## orthorhombic titanium monosilicide in Pnma, No. 62, randomly placed Ti atoms on Si sites, 12% of Si sites or 6.2 defects per 100 total sites, initial magnetic moments parallel
LDA on PBEsol geometries results
remark: relaxed without spin
mean size of an atom's magnetic moment: 0.00 μB
largest size of an atom's magnetic moment: 0.00 μB

## intermediate in the aqueous cleavage of the Si-C bond of Si(OSiH3)(OH)2-CH3 (a cluster model of a low-k organosilicate) by HF with H3O⁺, 3 further explicit waters, etchant at 1 mol/L, its parts already together, associative path; at this point: adduct
B3LYP-D4/C-PCM results
Si-C distance (bond to the leaving group): 1.858 Å
Si-F distance (new bond): 1.707 Å
angle between the new bond and the bond to the leaving group: 97 degrees

## monoclinic HfO2(001) on amorphous SiO2, Si atom (bonded to 3 O at 1.62 to 1.71 Å and 1 Si at 2.36 Å; 1.4 Å from the defect's centre; 1.5 Å into the amorphous SiO2 from the interface) at an O vacancy (charge 0; 2.0 Å into the amorphous SiO2 from the interface) in a stack
PBEsol ΔSCF on HSE06 geometries results
remark: atoms' shifts narrowly missed their lab check; one small model of the interface; the frozen core made Si's shifts 12% too large in test molecules
core-level Si 2p binding-energy shift (relative to the mean line inside the amorphous SiO2 without the defect): -1.54 eV
initial-state part of the Si 2p shift (relative to the mean line inside the amorphous SiO2 without the defect): -0.69 eV
final-state (screening) part of the Si 2p shift (relative to the mean line inside the amorphous SiO2 without the defect): -0.85 eV

## gas-phase ion-pair formation e⁻ + AsCl2(OtBu) → AsCl(OtBu)⁺ + Cl⁻ + e⁻
CCSD(T)//ωB97X-D3(BJ) results
remark: not checked against measurements
thermochemical threshold energy at 0 K: 7.17 eV

## one Cd atom on free-standing pristine monolayer GaSe, where it lands, in a periodic sheet of 64 atoms
HSE06+rVV10 on r2SCAN+rVV10 geometries results
highest filled level relative to the vacuum (on the atom's side): -5.66 eV
lowest empty level relative to the vacuum (on the atom's side): -3.39 eV

## the aqueous cleavage of the Si-Si bond of SiH(SiH3)2-SiH3 (a cluster model of silicon) by HF2⁻, 1 further explicit water, etchant at 1 mol/L, associative path
r2SCAN-D4/SMD//B3LYP-D4 results
remark: this method missed its lab check; with so few waters the separated reactants lie too high, so the etchant seems too reactive
Gibbs energy of the reactant complex relative to the separated reactants (25 °C): 31.6 kJ/mol
Gibbs energy of the first transition state relative to the separated reactants (Si-F forms, 25 °C): 68.0 kJ/mol
Gibbs energy of the first intermediate relative to the separated reactants (adduct, 25 °C): 64.6 kJ/mol
Gibbs energy of the second intermediate relative to the separated reactants (with the bond broken and a new group on the center, 25 °C): 103.1 kJ/mol
Gibbs energy of the product complex relative to the separated reactants (25 °C): -36.8 kJ/mol

## α-cristobalite SiO₂(101) with 4.9 Q3 silanols (single Si-OH) per nm², reaction O-SiH2I* + H2O → O-SiH2(OH)* + HI (co-reactant's ligand exchange; following O-H* + SiH2I2 → O-SiH2I* + HI; the grafted Si is bonded to one O of the surface), surface supercell of 1.63 nm²
transition-state theory on r2SCAN+rVV10 results
remark: this method missed its lab check on barriers
log10 of the rate constant of crossing the barrier in s⁻¹ (from the adsorbed state, 300 °C): 7.0
log10 of the rate constant of crossing the barrier in s⁻¹ (from the adsorbed state, 400 °C): 7.7

## hydroxylated monoclinic ZrO₂ (1̄11) facet with 4.5 μ-OH groups per nm², N atom (in C4H13N2Si; bonded to 2 C and Si, and to Zr of the surface) of the adsorbed product of the step O-H* + SiH(NMe2)3 → O-SiH(NMe2)2* + HNMe2, areal coverage of 0.75 per square nanometer
PBEsol ΔSCF on r2SCAN+rVV10 geometries results
remark: not checked against measurements; the product may have lower forms
core-level N 1s binding-energy shift (relative to N bonded to 2 C and Si in gaseous SiH(NMe2)3): -0.02 eV

## amorphous mixed oxide of indium, gallium and zinc in the atomic proportions 2:1:3, Zn atom (bonded to 4 O; 3.89 Å from the defect) at an O vacancy (charge +2; the missing O was bonded to 2 In and 1 Zn; nearest metals Zn at 2.3 Å, In at 2.3 Å, In at 2.8 Å, In at 3.1 Å and In at 3.2 Å)
r2SCAN results
remark: not checked against measurements; a learned potential made the glass; without the cell's charged background, about 0.2 eV higher per unit of positive charge; with the core hole its sign may differ
initial-state Zn 1s binding-energy shift (relative to its element's mean in the defect-free film): -0.35 eV
initial-state Zn 1s binding-energy shift (relative to the same atom without the defect): -0.23 eV

## O vacancy with added H near the amorphous ZrO₂/amorphous Al₂O₃ interface, d_int = 0.1 Å (in a-Al₂O₃, from interface #1)
HSE06 results
remark: one site in one model; this method missed its lab check
isotropic Zr-91 hyperfine coupling of the atom with the most spin (charge state 0): 56.1 MHz

## NH₂- and NH-covered beta-phase Si₃N₄(0001) (6.0 and 6.0 per nm², respectively), Si atom (in a molecule with no bond to the surface; bonded to 3 O and C) of intact adsorbed (3-aminopropyl)triethoxysilane, areal coverage of 0.67 per square nanometer
HSE06 ΔSCF on r2SCAN+rVV10 geometries results
remark: its lab check passed, but had no case like this
core-level Si 2p3/2 binding energy (from the vacuum level of the adsorbate-free surface, calibrated to one measured line): 106.31 eV
core-level Si 2p3/2 binding-energy shift (relative to the substrate's own line): 1.63 eV

## Al in Fm-3m, cleavage through a sheet of Pb on Al sites in the (111) plane, 3.63 Pb per nm² or 1 per 4 primitive cells of the plane, neutral cell, cut between atomic planes 2.30 Å apart, with Pb in the crystal before cleaving
r2SCAN results
remark: estimated from the stress that remains
expansion normal to the sheet: 0.37 Å

## EtOH adsorbed on Ge(100)-(2×1), with one SH and one H on each dimer, and every SH on the same side of the row, coverage 0.78 per nm², intact
ωB97M-V//r2SCAN+rVV10 results
remark: not checked against measurements
adsorption energy (negative if bound): -0.54 eV

## F diffusion along the Rh(111)/N-terminated WC-type TaN(0001) coincidence interface, 16:13 heterointerface supercell, azimuthal angle 13.9°, misfit strain of 1.5% and 1.5% accommodated in TaN
PBEsol results
remark: the same calculation in r2SCAN missed its lab check; an idealized interface
activation energy including any defect formation (along [-101]): 2.52 eV
activation energy including any defect formation (along [1-21]): 2.52 eV

## otherwise clean (110)-oriented InSb surface, reaction Cl* + H* → HCl(g) (recombinative desorption) at two bonded surface atoms (In-Cl and Sb-H), surface supercell of 1.80 nm²
transition-state theory on HSE06-D3(BJ)//r2SCAN+rVV10 results
remark: r2SCAN+rVV10 missed its lab check on barriers
log10 of the rate constant of crossing the barrier in s⁻¹ (300 °C): 2.8
log10 of the rate constant of crossing the barrier in s⁻¹ (400 °C): 4.3
log10 of the rate constant of crossing the barrier in s⁻¹ (500 °C): 5.4

## chlorinated α-Al₂O₃(0001), 5.1 Cl (terminal) and 5.1 OH (bridging) per square nanometre, reaction O-H* + BCl3 → O-BCl2* + HCl (first ligand exchange), simulation cell of area 1.37 nm²
r2SCAN+rVV10 results
highest occupied level of the slab (before the step, relative to vacuum): -8.77 eV
lowest unoccupied level of the slab (before the step, relative to vacuum): -2.81 eV

## Si–N bond rupture upon HF attack on the silicon nitride model compound SiF₃-N(SiH₃)₂ in aqueous media, 2 additional explicit H₂O, etchant at 1 mol L⁻¹, associative reaction path
ωB97M-V/C-PCM//B3LYP-D4 results
remark: this method missed its lab check; ωB97M-V's Si-N barriers are far below those from measured etch rates
Gibbs energy barrier at 25 °C (largest rise from the reactants or any minimum reached first): 42.7 kJ/mol
log10 of the Eyring rate per bond in s⁻¹ (25 °C, 1 mol/L of etchant): 5.3

## tetragonal niobium trialuminide in I4/mmm, No. 139, germanium-for-niobium substitution (Ge(Nb))
RPBE on r2SCAN geometries results
remark: not checked against measurements
solution energy (against bulk Ge and bulk Nb): 3.76 eV

## 4H-silicon carbide, arsenic-hydrogen pair (As(Si)–Hᵢ), Si site with quasi-cubic stacking, spin magnetic moments of 0 μB in the +2 charge state and 1 μB in the +1 charge state, with the +2 state in a metastable atomic configuration
HISS results
remark: one charge is never the lowest (negative U); the pair isn't bound at some charges; such values missed their lab check
vertical photoionization energy (electron release from charge +1): 3.22 eV
vertical emission energy if radiative (hole capture at charge +1): 0.46 eV

## gaseous CrO2(OiPr)2, name: diisopropoxodioxochromium
binary-encounter-Bethe (BEB) theory on Hartree-Fock orbitals with an ωB97M-V threshold results
remark: not checked against measurements; its ionization threshold is unsure
total electron-impact ionization cross section at 100 eV: 22.4 Å²
total electron-impact ionization cross section at 200 eV: 18.9 Å²
total electron-impact ionization cross section at 500 eV: 11.6 Å²
total electron-impact ionization cross section at 1000 eV: 7.20 Å²

## orthorhombic hafnium oxide in Pca2₁, No. 29, silicon-tantalum pair (Si(Hf)–Ta(Hf)), charge -1, C1 symmetry, atom: the defect's Si, with 3 O as neighbours
r2SCAN results
single-atom (Einstein) wavenumber (stiffest axis, with all other atoms held): 443 cm-1
single-atom (Einstein) wavenumber (middle axis, with all other atoms held): 395 cm-1
single-atom (Einstein) wavenumber (softest axis, with all other atoms held): 361 cm-1

## Zr substituted for one Ta atom 0.9 Å beneath the N-terminated (101̄1) surface of ε-TaN
r2SCAN+rVV10 on rescaled rev-vdW-DF2 geometries results
remark: the same calculation in rev-vdW-DF2 missed its lab check on pure metals
substitution energy (Zr taken from solid Zr, Ta returned to solid Ta): -1.11 eV
segregation energy (from the like site 3.3 Å deep, negative if this site is favored): -0.52 eV

## Cu(P(CH3)3)(acac) adsorbed on Al-terminated θ-CuAl2(001) precovered with 5.5 CH3 per nm², 1.83 nm² cell, acac: acetylacetonate
rev-vdW-DF2 results
remark: the surface itself rearranges; the layer rearranges into a higher form than its reference, and a lower one may exist; it may split as it lands
Cu-P bond length within the adsorbate: 2.26 Å
longest C-P bond length within the adsorbate: 1.84 Å

## amorphous In-Ga oxide (In:Ga = 3:1), In atom (bonded to 4 O; to 5 O without the defect; 2.99 Å from the defect) at interstitial H (charge -1; as a hydroxyl; nearest metals In at 2.5 Å, In at 2.6 Å, In at 2.8 Å, In at 3.0 Å and In at 3.3 Å)
HSE06 on r2SCAN geometries results
remark: such values missed their lab check, which had only other elements; a learned potential made the glass; it may ionize in a larger cell; metals trap two of the electrons, and in HSE06 such forms are almost never as stable as charge +1
quadrupole coupling C_Q of ¹¹⁵In: -128 MHz

## Pd(111) + 11.4 O/nm² (adsorbed on the bare surface), reaction 1/2 O2(g) → O(surface), cell area 0.79 nm²
RPBE//r2SCAN+rVV10 results
remark: r2SCAN+rVV10 missed its lab check; a rebuilt layer, which a real surface needn't reach; its electronic state is in doubt; r2SCAN+rVV10's magnetism here may be an artefact
mean reaction energy (from zero up to this coverage): -0.36 eV
mean reaction energy (from 7.6 per nm² up to this coverage): 0.00 eV

## zircon (ZrSiO₄), ruthenium-for-silicon substitution (Ru(Si))
r2SCAN with HSE06 band edges results
remark: less sure for a partly filled d or f shell; a charge may not be stable; the host's gap may be too narrow
transition level above valence band (-1/-2): 5.09 eV
transition level below conduction band (-1/-2): 1.36 eV
transition level above valence band (-2/-3): 5.11 eV
transition level below conduction band (-2/-3): 1.33 eV

## amorphous mixed oxide of indium, gallium and zinc in the atomic proportions 3:1:1, O atom (bonded to 2 In and 2 Zn; 3.79 Å from the defect) at an O vacancy holding one H (charge -1; as H on metal; the missing O was bonded to 2 In, 1 Ga and 1 Zn; nearest metals Zn at 2.0 Å, Ga at 2.1 Å, In at 2.3 Å, In at 2.5 Å and In at 3.2 Å)
HSE06 on r2SCAN geometries results
remark: such values missed their lab check; a learned potential made the glass; it may ionize in a larger cell; metals trap two of the electrons, and in HSE06 such forms are almost never as stable as charge +1
quadrupole coupling C_Q of ¹⁷O: 3.80 MHz

## amorphous In-Ga mixed oxide with a molar In-to-Ga ratio of 2:1, O atom (of a hydroxyl; neighbours Ga at 2.04 Å (which has 6 O), In at 2.32 Å (5 O), In at 2.39 Å (6 O); H at 0.971 Å; 0.97 Å from the defect) at interstitial H (charge +1; as a hydroxyl; nearest metals Ga at 2.4 Å, In at 2.6 Å, Ga at 2.9 Å, In at 2.9 Å and In at 3.1 Å), spectral broadening 1 eV, measured ZnO peak used as the energy calibration standard
r2SCAN with half a core hole results
remark: not checked against measurements; a learned potential made the glass
peak cross-section of the O K-edge absorption (1st of 3 peaks): 1.13 Mb
peak cross-section of the O K-edge absorption (2nd of 3 peaks): 0.96 Mb
peak cross-section of the O K-edge absorption (3rd of 3 peaks): 0.94 Mb

## the reaction Rh(acac)3* → Rh(CH3C(O)CHC(CH2)O)(acac)2* + H* on Rh(211) precovered with 10.1 H per nm², 1.78 nm² cell, acac: acetylacetonate
RPBE//rev-vdW-DF2 results
remark: the reactant is unbound in this method, so this means little
activation barrier from the adsorbed reactant: 0.82 eV

## aqueous reaction H2O2 + H12OSi6 (SMILES O[SiH]1[SiH2][SiH2][SiH2][SiH2][SiH2]1) → H2O + H12O2Si6 (SMILES O[SiH]1O[SiH2][SiH2][SiH2][SiH2][SiH2]1), un-ionized molecules at 1 M in pure water, without explicit solvation
ωB97M-V/SMD//B3LYP-D4 results
remark: checked against only a few measurements
Gibbs energy of reaction at 25 °C: -514.1 kJ/mol
electronic energy of reaction: -531.9 kJ/mol

## gas-phase oxidative addition Ru(Me-amd)2(CO) + CH3CH2I → Ru(Me-amd)2(C2H5)I(CO), Me-amd: N,N'-dimethylacetamidinate
PW6B95-D3(BJ)//ωB97X-D3(BJ) results
remark: the same calculation in ωB97M-V missed its lab check on transition metals' reaction enthalpies; the path may end in a higher isomer of the product
reaction enthalpy at 298 K: -50.7 kJ/mol

## substitutional indium (In_Si) near the interface in an amorphous SiO₂-on-InGaZnO₄ stack, both layers amorphous, z = 2.1 Å into a-SiO₂ (z = 0 at interface 1), bonding neighbors: 4 O
HSE06 results
remark: one site in one model; this method missed its lab check
isotropic O-17 hyperfine coupling of the atom with the most spin (charge state 0): -44.0 MHz